Formula  Symmetry  System  Functional  Result
Fe2Pd6Cu  Fmmm  (100) surface, 7.8 Å film  hybrid DFT (HSE06)  near-Fermi-level density of states (DOS, window half-width ≈ 0.2 eV) 0.334 states/eV per atom; electron spin polarization in an energy window around EF -17.09 %; largest atomic spin magnetic moment 3.771 Bohr magnetons
AgAl6  I4/mmm  (001) surface, 13.7 Å film  DFT (r2SCAN)  near-Fermi-level density of states (DOS, window half-width ≈ 0.2 eV) 0.390 states/eV per atom
SrRuIrSi₂  I-4m2, no. 119  -  DFT (PBEsol)  near-Fermi-level density of states (DOS, window half-width ≈ 0.2 eV) 0.450 states/eV per atom; VRH shear modulus G 80.93 GPa; Hill Young's modulus EH 195.4 GPa; C11 251.3 GPa; C12 97.50 GPa; C13 58.84 GPa
NbW₂Mo(110) slab  Fm-3m, no. 225  slab thickness = 11.2 Å  r²SCAN+SOC  near-Fermi-level density of states (DOS, window half-width ≈ 0.2 eV) 0.676 states/eV per atom